Simulation summary

According to AM05, SnRuSr₂O₆ (space group P4/mmm, #123) (external pressure of 5 GPa) has a net moment of 0.00 μB/atom.